Relaxed structures from a DFT study of interstitial O near the interface of amorphous Al2O3 on amorphous InGaZn4O7

They can include metastable forms and reference structures, such as a clean host or a free molecule. Learned potentials proposed many of the starting structures, and made any amorphous part.

A periodic cell (Al52Ga11In11O156Zn44), relaxed in r2SCAN:
274
Lattice="11 0 0 0 11 0 0 0 25.5228" pbc="T T T"
Al 3.611 1.346 0.031
Zn 3.536 4.373 0.04
Zn 0.558 1.339 0.189
O 5.491 3.869 0.17
O 8.557 7.745 0.178
Al 10.679 4.572 0.347
Zn 2.241 6.951 0.369
Zn 5.083 8.629 0.395
Ga 6.639 0.496 0.512
Zn 10.513 7.889 0.452
O 7.003 9.726 0.581
In 7.564 5.818 0.678
O 3.196 8.828 0.789
Zn 8.61 2.315 1.413
O 2.984 5.589 1.439
O 6.008 7.2 1.447
O 3.935 1.883 1.686
O 10.426 1.575 1.822
O 6.866 1.373 2.112
O 7.762 3.993 2.068
O 10.854 4.47 2.139
O 0.868 7.597 2.109
In 7.752 8.456 2.126
In 5.697 3.206 2.267
Zn 4.447 6.521 2.387
Zn 1.352 5.698 2.596
O 8.697 6.606 2.576
Zn 2.364 8.892 2.626
Zn 10.704 10.906 2.757
O 9.551 9.37 2.95
Ga 3.051 0.967 3.039
O 1.668 10.686 3.025
Zn 0.334 2.781 3.179
O 4.87 4.889 3.325
In 8.96 4.824 3.647
Zn 10.493 7.696 3.554
O 3.794 7.915 3.633
O 6.962 9.612 3.643
O 2.166 2.438 3.81
O 4.397 10.996 3.813
Zn 6.307 0.646 3.853
O 5.505 2.534 4.362
Zn 5.287 8.953 4.427
O 1.959 5.475 4.463
Ga 8.655 10.046 4.594
O 10.225 3.387 4.723
In 3.438 3.849 4.672
O 10.293 0.197 4.772
Zn 5.756 5.76 4.83
O 0.944 8.407 4.875
O 9.976 6.321 5.048
Zn 2.621 7.308 5.106
Zn 1.052 10.364 5.101
O 7.684 0.474 5.345
O 7.582 5.031 5.276
O 6.374 7.4 5.552
Zn 4.282 0.517 5.694
In 0.396 4.845 5.783
O 8.945 8.666 5.778
Zn 9.464 1.583 5.933
Ga 8.152 6.888 5.903
O 4.656 4.68 6.092
O 2.419 0.24 6.161
In 6.471 3.251 6.168
O 5.099 9.773 6.179
In 10.768 7.987 6.623
O 1.848 3.58 6.682
O 3.268 7.739 6.87
Zn 6.653 10.847 6.897
O 5.387 1.492 6.983
Zn 1.538 1.649 7.048
O 8.25 2.51 7.137
Zn 5.362 8.187 7.235
Zn 2.8 9.619 7.377
O 0.606 6.198 7.457
O 10.736 1.459 7.641
O 0.798 9.457 7.6
O 8.791 6.937 7.725
Zn 4.706 5.159 7.969
O 6.288 4.086 8.179
Zn 2.343 6.868 8.304
O 6.816 9.679 8.417
Ga 2.021 3.846 8.541
O 5.637 6.793 8.507
Zn 4.282 1.246 8.56
Zn 9.784 2.897 8.566
Zn 0.105 10.845 8.735
Zn 7.098 2.431 8.785
Zn 7.349 5.658 8.811
O 3.907 10.337 8.816
O 2.577 2.118 8.924
Zn 10.29 5.767 8.976
O 3.138 5.171 9.124
In 8.39 8.556 9.135
O 8.834 4.509 9.34
O 0.434 4.033 9.423
O 5.781 1.466 9.845
O 9.546 10.164 9.768
O 2.389 7.777 9.979
Zn 5.778 10.309 10.044
O 8.65 2.088 10.093
O 10.497 7.178 10.311
O 7.586 7.098 10.376
Zn 5.592 7.288 10.374
O 1.205 10.917 10.386
In 3.012 9.689 10.609
Ga 8.598 0.432 10.87
In 2.193 1.704 11.043
Ga 8.448 3.719 11.114
Ga 1.121 7.237 11.138
Zn 3.501 5.145 11.207
O 4.894 8.869 11.191
Ga 5.424 2.47 11.34
O 6.623 3.92 11.324
Zn 0.428 4.391 11.388
O 7.165 10.496 11.387
O 3.744 3.245 11.503
Zn 10.751 9.983 11.521
O 3.814 0.475 11.567
Zn 8.977 6.945 11.728
O 9.636 4.968 11.853
O 4.97 6.169 11.908
O 1.724 5.741 12.083
O 0.726 2.66 12.171
O 9.784 0.45 12.258
O 0.967 8.691 12.353
O 9.29 8.666 12.63
O 2.211 9.436 12.618
Zn 6.463 5.303 12.759
O 8.465 2.688 12.889
Zn 4.676 7.866 12.936
Zn 7.597 9.576 13.009
O 5.687 1.679 13.106
Ga 10.182 2.022 13.171
Al 4.215 0.541 13.27
O 7.998 6.234 13.598
Zn 9.67 5.302 13.819
O 3.051 7.431 13.926
O 3.149 1.632 14.033
Zn 4.3 3.238 13.984
Ga 7.123 2.445 14.11
Al 2.027 6.035 14.071
O 6.274 8.287 14.092
Zn 10.54 8.492 14.06
Zn 1.564 2.676 14.163
O 4.225 10.014 14.177
O 6.186 4.086 14.336
O 2.714 4.39 14.268
O 10.51 3.741 14.409
O 0.25 6.599 14.351
O 0.165 1.302 14.497
Al 2.673 9.033 14.631
O 7.103 10.595 14.622
Al 7.529 7.324 14.939
O 0.96 9.566 14.877
Al 5.653 9.712 15.261
Al 0.275 0.013 15.595
O 9.04 7.929 15.693
O 7.757 1.862 15.764
Al 8.016 0.138 15.988
Al 5.947 4.767 16.04
O 9.629 10.453 16.019
O 4.521 3.129 16.075
Al 10.74 3.73 16.125
O 4.383 5.6 16.079
O 1.93 5.962 16.107
Al 3.001 4.321 16.16
O 6.865 6.36 16.23
Al 0.311 6.625 16.174
O 1.476 3.213 16.287
O 3.091 8.748 16.342
O 5.263 0.11 16.564
O 10.122 5.401 16.637
O 6.319 8.857 16.697
O 7.397 4.128 16.988
Al 9.726 8.951 16.966
O 0.861 0.503 17.103
Al 4.795 1.734 17.1
O 0.305 8.136 17.121
O 9.82 2.84 17.26
Al 7.933 2.489 17.523
Al 3.506 6.297 17.488
Al 1.582 1.961 17.572
Al 8.552 5.335 17.565
Al 1.988 8.724 17.674
O 7.664 10.998 17.748
Al 6.404 7.422 17.798
O 3.256 1.511 17.965
O 3.088 4.594 17.987
Al 6.027 10.199 17.977
O 6.123 2.319 18.183
O 5.036 6.485 18.455
O 2.478 7.264 18.548
O 7.784 6.584 18.573
O 9.444 9.399 18.669
O 2.199 10.008 18.848
O 1.06 2.9 18.969
O 8.744 1.873 19.105
Al 10.163 3.039 19.122
O 9.156 4.55 19.118
O 5.956 8.777 19.081
Al 8.903 0.108 19.235
O 5.069 0.098 19.338
Al 3.31 0.307 19.262
Al 2.499 4.122 19.564
Al 5.736 3.058 19.716
O 1.124 5.311 20.03
O 6.455 4.648 20.07
Al 5.197 5.887 20.106
Al 9.992 8.472 20.06
O 3.947 3.05 20.15
Al 8.171 5.602 20.171
O 0.715 8.382 20.175
O 10.658 0.239 20.265
Al 2.011 6.986 20.284
Al 1.164 10.12 20.415
O 9.342 6.957 20.481
O 3.562 5.546 20.626
Al 5.032 8.607 20.578
O 7.743 10.765 20.566
O 2.435 0.391 20.801
Al 6.096 0.299 20.859
O 10.488 3.038 20.961
O 3.303 8.312 20.969
O 5.942 2.029 21.147
O 5.855 7.124 21.201
Al 0.513 4.406 21.399
O 9.506 9.161 21.644
Al 10.73 1.426 21.665
O 5.298 9.945 21.674
Al 4.323 2.581 21.867
O 2.123 3.789 22.005
O 8.334 5.542 22.042
O 1.817 6.631 22.123
Al 9.017 7.29 22.199
Al 8.401 10.463 22.234
O 0.939 10.051 22.375
O 9.223 1.112 22.524
Al 3.256 5.32 22.492
Al 2.34 0.297 22.586
Al 2.956 8.047 22.742
O 3.969 1.113 22.777
O 4.702 4.059 22.817
O 1.063 1.607 22.924
O 6.832 0.293 23.017
O 10.753 4.83 22.96
O 7.618 7.929 23.017
Al 5.962 7.201 23.098
O 4.197 6.806 23.154
O 10.421 7.484 23.292
O 7.534 3.365 23.408
Al 8.933 4.574 23.351
Al 10.612 9.295 23.388
Al 5.065 10.536 23.398
O 3.25 9.823 23.491
Al 7.89 1.643 23.553
Al 1.625 3.257 23.741
Al 0.807 6.349 23.656
O 8.964 9.933 23.903
Al 6.023 4.206 24.012
O 2.261 5.074 24.078
O 5.74 8.845 24.111
O 6.52 5.868 24.23
O 1.93 7.847 24.228
Al 7.694 8.881 24.562
O 3.006 2.723 24.729
Al 2.115 9.555 25.013
O 5.039 0.397 25.095
O 0.383 3.159 25.088
O 9.064 4.724 25.135
O 0.293 9.521 25.105
O 8.02 1.465 25.28
O 0.34 6.139 25.434
O 2.169 0.311 25.5

A periodic cell (Al52Ga11In11O156Zn44), relaxed in r2SCAN:
274
Lattice="11 0 0 0 11 0 0 0 25.5228" pbc="T T T"
O 2.17 0.336 0.002
Al 3.611 1.369 0.043
Zn 3.559 4.406 0.031
Zn 0.55 1.349 0.191
O 5.509 3.893 0.166
O 8.555 7.759 0.178
Al 10.684 4.59 0.345
Zn 2.241 6.979 0.382
Zn 10.514 7.912 0.43
Zn 5.082 8.64 0.387
Ga 6.632 0.507 0.513
O 6.99 9.736 0.59
In 7.558 5.817 0.663
O 3.205 8.859 0.796
Zn 8.615 2.303 1.429
O 2.989 5.604 1.436
O 6.007 7.198 1.436
O 3.946 1.877 1.705
O 10.424 1.557 1.828
O 6.867 1.363 2.124
O 7.76 3.984 2.063
O 10.857 4.468 2.137
O 0.877 7.597 2.097
In 7.748 8.447 2.122
In 5.7 3.193 2.269
Zn 4.46 6.511 2.386
Zn 1.359 5.694 2.59
O 8.696 6.596 2.575
Zn 2.368 8.887 2.632
Zn 10.714 10.89 2.779
O 9.546 9.354 2.949
Ga 3.051 0.944 3.048
O 1.67 10.668 3.047
Zn 0.337 2.77 3.164
O 4.864 4.866 3.323
Zn 10.482 7.667 3.528
In 8.951 4.807 3.64
O 3.794 7.896 3.631
O 6.956 9.582 3.651
O 2.159 2.414 3.813
O 4.399 10.973 3.823
Zn 6.308 0.617 3.856
O 5.499 2.505 4.378
Zn 5.281 8.928 4.434
O 1.958 5.441 4.455
Ga 8.655 10.004 4.6
O 10.206 3.348 4.707
In 3.437 3.818 4.67
O 10.291 0.15 4.785
Zn 5.751 5.719 4.832
O 0.928 8.355 4.858
O 9.97 6.282 5.042
Zn 2.612 7.28 5.087
Zn 1.039 10.303 5.159
O 7.575 4.991 5.281
O 7.678 0.428 5.353
O 6.362 7.362 5.545
Zn 4.291 0.477 5.708
In 0.39 4.794 5.758
O 8.929 8.621 5.79
Zn 9.445 1.551 5.914
Ga 8.136 6.844 5.905
O 4.66 4.633 6.098
O 2.436 0.187 6.186
In 6.464 3.205 6.181
O 5.093 9.731 6.198
In 10.757 7.913 6.606
O 1.846 3.54 6.662
O 3.265 7.698 6.85
Zn 6.664 10.777 6.908
O 5.399 1.43 7.026
Zn 1.535 1.611 7.019
O 8.218 2.439 7.147
Zn 5.351 8.122 7.223
O 0.594 6.124 7.444
Zn 2.8 9.563 7.43
O 0.777 9.431 7.519
O 10.725 1.439 7.597
O 8.768 6.865 7.722
Zn 4.701 5.08 7.979
O 6.271 4.002 8.213
Zn 2.354 6.766 8.249
O 6.797 9.603 8.431
Zn 9.734 2.832 8.539
Ga 2.004 3.787 8.524
O 5.63 6.723 8.492
Zn 4.254 1.14 8.567
Zn 0.066 10.807 8.653
Zn 7.022 2.311 8.792
Zn 7.341 5.586 8.821
O 2.576 2.063 8.888
O 3.864 10.255 8.921
Zn 10.284 5.675 8.961
O 3.137 5.086 9.122
In 8.383 8.478 9.141
O 8.822 4.43 9.338
O 0.43 3.949 9.433
O 9.545 10.102 9.725
O 5.706 1.355 9.916
O 2.38 7.676 9.898
O 8.605 1.995 10.071
Zn 5.734 10.203 10.06
O 10.455 7.093 10.27
Zn 5.551 7.233 10.341
O 1.194 10.909 10.272
O 7.553 7.035 10.389
In 2.878 9.557 10.698
Ga 8.604 0.342 10.855
In 2.167 1.644 10.985
Ga 8.457 3.614 11.104
Ga 1.089 7.212 11.093
Zn 3.493 5.055 11.2
O 4.815 8.795 11.213
O 6.637 3.822 11.349
Ga 5.423 2.412 11.386
Zn 0.44 4.308 11.394
Zn 10.82 9.936 11.423
O 7.178 10.386 11.369
O 3.72 3.13 11.488
Zn 8.977 6.876 11.716
O 3.504 0.256 11.83
O 9.636 4.866 11.833
O 4.996 6.067 11.874
O 1.725 5.692 12.035
O 1.187 8.746 12.113
O 9.821 0.372 12.229
O 0.757 2.581 12.214
O 9.35 8.607 12.6
Zn 6.482 5.217 12.758
O 8.485 2.574 12.899
Zn 4.849 7.762 12.909
Zn 7.73 9.57 13.014
O 5.642 1.585 13.131
Ga 10.217 1.914 13.206
Al 4.142 0.475 13.429
O 8.013 6.165 13.572
Zn 10.883 8.486 13.694
Zn 9.669 5.191 13.779
O 3.135 7.373 13.792
Al 2.019 5.987 13.974
Ga 7.126 2.373 14.113
Zn 4.33 3.202 14.098
O 6.385 8.303 14.081
Zn 1.61 2.615 14.184
O 2.735 4.35 14.226
O 0.209 6.591 14.157
O 3.224 1.592 14.328
O 6.197 4.027 14.347
O 4.293 9.91 14.315
O 10.531 3.643 14.408
O 0.242 1.155 14.516
O 7.227 10.646 14.599
O 1.398 9.283 14.763
Al 7.6 7.263 14.921
Al 3.082 8.705 14.9
Al 5.838 9.735 15.25
O 9.083 7.828 15.726
O 7.807 1.879 15.782
O 1.804 5.972 15.904
Al 8.092 0.164 16.015
Al 0.22 0.265 15.963
O 4.341 5.667 16.017
Al 0.182 6.678 15.992
O 1.535 10.055 16.04
O 9.684 10.402 16.027
Al 10.754 3.774 16.125
Al 5.894 4.774 16.06
O 4.568 3.229 16.17
Al 2.958 4.448 16.154
O 6.79 6.386 16.182
O 1.486 3.261 16.306
O 10.086 5.418 16.541
O 5.323 0.136 16.553
O 3.357 8.254 16.559
O 6.464 8.918 16.698
O 7.357 4.168 17.024
Al 9.716 8.889 16.973
Al 4.807 1.76 17.103
O 0.292 8.079 17.077
O 9.762 2.994 17.279
Al 3.55 6.514 17.434
O 0.462 0.912 17.497
Al 7.922 2.529 17.541
Al 8.596 5.303 17.575
Al 1.945 8.709 17.625
Al 1.608 2.146 17.697
O 7.716 0.057 17.761
Al 6.449 7.442 17.765
O 3.237 1.504 17.924
O 3.04 4.77 17.945
Al 6.087 10.241 17.986
O 6.132 2.319 18.203
O 5.066 6.532 18.435
O 7.827 6.604 18.52
O 2.422 7.292 18.594
O 9.466 9.431 18.66
O 2.153 10.044 18.752
O 1.1 3.101 19.05
O 8.758 1.93 19.117
Al 10.17 3.091 19.14
O 5.976 8.807 19.062
Al 8.952 0.166 19.243
Al 3.303 0.292 19.22
O 9.194 4.612 19.158
O 5.064 0.114 19.318
Al 2.525 4.305 19.551
Al 5.74 3.114 19.709
O 3.95 3.146 20.096
O 6.47 4.702 20.06
O 1.113 5.41 20.097
Al 5.205 5.939 20.087
Al 9.972 8.529 20.077
Al 8.172 5.653 20.17
O 0.693 8.443 20.197
O 10.642 0.273 20.287
Al 1.98 7.065 20.307
Al 1.143 10.167 20.386
O 9.29 7.033 20.484
O 3.575 5.604 20.627
Al 5.042 8.653 20.565
O 7.752 10.819 20.559
O 2.435 0.399 20.758
Al 6.096 0.352 20.847
O 10.485 3.054 20.983
O 3.308 8.376 20.97
O 5.908 2.076 21.132
O 5.862 7.168 21.192
Al 0.541 4.403 21.4
Al 10.726 1.449 21.691
O 9.503 9.21 21.666
O 5.31 9.989 21.663
Al 4.269 2.647 21.83
O 2.166 3.809 22.016
O 8.362 5.567 22.045
O 1.843 6.693 22.145
Al 9.019 7.316 22.214
Al 8.389 10.504 22.24
O 0.934 10.101 22.371
O 9.224 1.141 22.55
Al 3.271 5.369 22.498
Al 2.342 0.327 22.56
O 3.953 1.159 22.74
O 4.707 4.101 22.805
Al 2.968 8.095 22.75
O 1.076 1.642 22.92
O 6.826 0.339 23.01
O 10.787 4.844 22.964
O 7.622 7.953 23.025
Al 5.967 7.235 23.093
O 4.208 6.851 23.155
Al 8.96 4.587 23.342
O 10.432 7.518 23.293
O 7.544 3.394 23.402
Al 10.606 9.338 23.382
Al 5.065 10.58 23.386
O 3.251 9.868 23.489
Al 7.886 1.676 23.566
Al 0.821 6.382 23.657
Al 1.641 3.288 23.752
O 8.952 9.965 23.915
Al 6.029 4.231 23.997
O 2.277 5.108 24.082
O 5.742 8.884 24.104
O 6.517 5.894 24.221
O 1.943 7.886 24.245
Al 7.691 8.903 24.569
O 3.017 2.75 24.742
Al 2.117 9.587 25.021
O 5.038 0.435 25.081
O 0.392 3.173 25.094
O 9.073 4.74 25.128
O 0.291 9.557 25.101
O 8.007 1.487 25.289
O 0.342 6.158 25.43

A periodic cell (Al52Ga11In11O156Zn44), relaxed in r2SCAN:
274
Lattice="11 0 0 0 11 0 0 0 25.5228" pbc="T T T"
Al 3.619 1.347 0.048
Zn 3.559 4.389 0.047
Zn 0.555 1.329 0.2
O 5.516 3.896 0.173
O 8.553 7.745 0.171
Al 10.678 4.575 0.349
Zn 2.238 6.96 0.377
Zn 10.509 7.896 0.442
Zn 5.082 8.629 0.386
Ga 6.641 0.494 0.517
O 6.996 9.723 0.584
In 7.557 5.811 0.671
O 3.2 8.833 0.79
Zn 8.617 2.3 1.421
O 2.985 5.594 1.443
O 6.01 7.194 1.436
O 3.952 1.871 1.702
O 10.425 1.555 1.832
O 6.877 1.361 2.121
O 7.767 3.982 2.066
O 10.85 4.466 2.14
O 0.869 7.594 2.093
In 7.749 8.45 2.127
In 5.707 3.196 2.273
Zn 4.456 6.515 2.384
Zn 1.351 5.692 2.591
O 8.702 6.601 2.572
Zn 2.358 8.892 2.632
Zn 10.714 10.894 2.797
Ga 3.05 0.948 3.05
O 9.541 9.362 2.963
O 1.669 10.677 3.036
Zn 0.339 2.773 3.169
O 4.873 4.878 3.323
Zn 10.481 7.676 3.532
In 8.96 4.813 3.643
O 3.795 7.905 3.621
O 6.956 9.586 3.658
O 2.166 2.428 3.808
O 4.406 10.979 3.811
Zn 6.315 0.625 3.858
O 5.506 2.518 4.367
Zn 5.273 8.943 4.442
O 1.951 5.445 4.455
Ga 8.645 10.018 4.617
O 10.221 3.363 4.713
In 3.442 3.833 4.665
O 10.282 0.167 4.798
Zn 5.744 5.751 4.836
O 0.934 8.373 4.843
O 9.969 6.297 5.049
Zn 2.611 7.281 5.072
Zn 1.023 10.322 5.195
O 7.571 5.014 5.263
O 7.669 0.443 5.372
O 6.362 7.383 5.572
Zn 4.294 0.522 5.685
In 0.395 4.804 5.777
O 8.931 8.637 5.808
Zn 9.461 1.57 5.934
Ga 8.138 6.854 5.907
O 4.649 4.663 6.092
O 2.441 0.239 6.159
In 6.468 3.232 6.171
O 5.067 9.755 6.197
In 10.769 7.942 6.598
O 1.859 3.566 6.703
O 3.273 7.696 6.826
Zn 6.627 10.826 6.928
O 5.377 1.479 6.995
Zn 1.565 1.641 7.046
O 8.261 2.513 7.133
Zn 5.357 8.167 7.254
O 0.589 6.161 7.437
Zn 2.844 9.583 7.357
O 0.799 9.487 7.465
O 10.753 1.467 7.622
O 8.751 6.883 7.734
Zn 4.699 5.133 7.97
O 6.291 4.086 8.167
Zn 2.364 6.767 8.225
O 5.604 6.776 8.539
O 6.759 9.661 8.455
Zn 4.282 1.187 8.582
Zn 9.797 2.881 8.577
Ga 2.014 3.799 8.572
Zn 0.114 10.828 8.658
Zn 7.125 2.453 8.787
Zn 7.33 5.647 8.832
O 3.878 10.281 8.846
O 2.603 2.101 8.986
Zn 10.251 5.728 8.952
In 8.339 8.521 9.116
O 3.155 5.102 9.157
O 0.412 4.025 9.415
O 8.793 4.466 9.369
O 9.562 10.113 9.686
O 5.831 1.466 9.816
O 2.391 7.712 9.843
O 8.683 2.046 10.101
Zn 5.686 10.304 10.131
O 10.473 7.131 10.27
O 1.234 10.936 10.301
O 7.547 7.094 10.406
Zn 5.541 7.268 10.401
In 2.909 9.604 10.617
Ga 8.597 0.354 10.781
In 2.189 1.642 11.114
Ga 8.422 3.663 11.139
Ga 1.124 7.254 11.062
Zn 3.493 5.103 11.224
O 4.773 8.814 11.252
O 4.052 0.428 11.436
Ga 5.384 2.334 11.366
O 6.591 3.81 11.387
Zn 0.382 4.42 11.379
Zn 10.827 9.915 11.4
O 7.188 10.417 11.37
O 3.734 3.191 11.667
Zn 8.988 6.947 11.714
O 9.58 4.949 11.864
O 4.97 6.122 11.96
O 0.637 2.673 12.147
O 1.722 5.757 12.053
O 1.253 8.793 12.059
O 9.78 0.316 12.191
O 9.415 8.615 12.667
Zn 6.493 5.254 12.764
O 8.454 2.598 12.913
Zn 4.774 7.84 12.99
Zn 7.794 9.634 13.025
O 2.213 0.549 13.111
Ga 10.152 1.872 13.076
Al 4.079 0.429 13.219
O 5.529 1.671 13.231
O 7.981 6.247 13.612
Zn 0.025 8.577 13.711
Zn 9.669 5.362 13.809
Zn 4.289 3.303 13.882
O 3.052 7.531 13.891
Al 2.042 6.077 14.031
O 2.878 1.49 14.119
Ga 7.091 2.382 14.138
Zn 1.369 2.873 14.14
O 6.376 8.394 14.073
O 2.693 4.406 14.21
O 0.29 6.687 14.288
O 4.242 9.998 14.282
O 6.209 4.06 14.378
O 10.579 3.893 14.456
O 0.005 1.383 14.57
O 7.221 10.712 14.596
Al 7.605 7.39 14.936
Al 2.852 8.959 14.912
O 1.204 9.625 14.864
Al 5.796 9.807 15.237
Al 0.344 0.025 15.552
O 7.782 1.914 15.8
O 9.074 7.832 15.825
O 4.241 2.91 15.874
Al 8.135 0.203 15.999
Al 6.061 4.909 15.989
O 4.402 5.493 16.039
O 1.941 6.008 16.036
O 9.703 10.42 15.979
Al 2.998 4.282 16.131
Al 0.297 6.7 16.11
Al 10.742 3.791 16.169
O 6.772 6.504 16.173
O 1.451 3.233 16.29
O 5.288 0.137 16.551
O 3.215 8.462 16.552
O 10.2 5.454 16.711
O 6.418 8.951 16.685
O 7.46 4.243 16.963
Al 9.759 8.954 16.969
O 0.905 0.504 17.073
Al 4.748 1.744 17.051
O 0.366 8.193 17.094
O 9.806 2.901 17.293
Al 3.481 6.374 17.38
Al 7.924 2.57 17.523
Al 1.588 1.973 17.563
Al 8.648 5.38 17.627
O 7.713 0.059 17.743
Al 6.407 7.484 17.768
Al 1.982 8.655 17.809
O 3.09 4.618 17.939
O 3.254 1.52 17.988
Al 6.072 10.258 17.972
O 6.072 2.435 18.094
O 5.013 6.544 18.392
O 7.769 6.609 18.551
O 2.431 7.167 18.599
O 9.467 9.435 18.665
O 2.245 10.012 18.863
O 1.054 2.914 18.956
O 8.718 1.924 19.125
Al 10.16 3.066 19.149
O 5.942 8.822 19.056
Al 8.918 0.151 19.238
O 9.164 4.588 19.175
O 5.109 0.162 19.33
Al 3.339 0.332 19.281
Al 2.485 4.145 19.506
Al 5.699 3.094 19.68
O 6.425 4.686 20.037
Al 5.167 5.931 20.043
O 3.92 3.078 20.132
O 1.117 5.287 20.061
Al 9.991 8.509 20.063
Al 8.129 5.642 20.182
O 0.718 8.397 20.154
O 10.671 0.259 20.26
Al 2.014 6.951 20.316
Al 1.179 10.132 20.425
O 9.295 7.01 20.472
O 3.555 5.567 20.625
Al 5.03 8.636 20.564
O 7.756 10.784 20.565
O 2.442 0.411 20.807
Al 6.115 0.34 20.875
O 10.505 3.027 20.98
O 3.302 8.325 20.973
O 5.928 2.074 21.117
O 5.852 7.144 21.166
Al 0.54 4.376 21.43
Al 10.745 1.42 21.684
O 9.53 9.19 21.658
O 5.293 9.974 21.659
Al 4.299 2.612 21.852
O 2.15 3.777 22.046
O 8.342 5.559 22.043
O 1.82 6.635 22.137
Al 9.021 7.304 22.2
Al 8.403 10.475 22.236
O 0.945 10.065 22.37
O 9.233 1.116 22.536
Al 3.27 5.326 22.5
Al 2.35 0.312 22.593
Al 2.962 8.06 22.746
O 3.976 1.135 22.771
O 4.708 4.074 22.817
O 1.071 1.608 22.948
O 6.828 0.324 22.987
O 10.762 4.832 22.97
O 7.617 7.952 22.998
O 4.205 6.82 23.147
Al 5.966 7.213 23.074
Al 8.94 4.585 23.348
O 10.425 7.493 23.291
O 7.543 3.375 23.401
Al 10.61 9.309 23.384
Al 5.064 10.554 23.39
O 3.253 9.839 23.492
Al 7.896 1.656 23.554
Al 0.81 6.354 23.664
Al 1.645 3.259 23.773
O 8.954 9.942 23.909
Al 6.032 4.219 24.004
O 2.275 5.088 24.095
O 5.743 8.861 24.1
O 6.529 5.882 24.21
O 1.935 7.858 24.231
Al 7.689 8.882 24.561
O 3.027 2.732 24.754
Al 2.117 9.562 25.018
O 5.046 0.407 25.09
O 0.394 3.158 25.106
O 9.065 4.726 25.133
O 0.293 9.534 25.098
O 8.013 1.469 25.28
O 0.336 6.142 25.434
O 2.175 0.316 25.509
